DFT results

## rhombohedral C3 Ge1 Si6 (space group R3m)
DFT (LDA) results
density of states within about 0.2 eV of the Fermi level: 0.214 states/eV per atom

## VTiNbS6 (space group Cm)
DFT (LDA) results
density of states within about 0.2 eV of the Fermi level: 0.918 states/eV per atom
largest spin moment on one atom: 0.000 μB

## trigonal Er1 La1 Li2 Si2 (space group P-3m1)
HISS results
density of states within about 0.2 eV of the Fermi level: 0.126 states/eV per atom
spin polarisation near the Fermi level: 13.83 %
largest spin moment on one atom: 3.033 μB

## monoclinic Au1 Na1 Se2 (space group C2/m)
DFT-HSE06 results
density of states within about 0.2 eV of the Fermi level: 0.091 states/eV per atom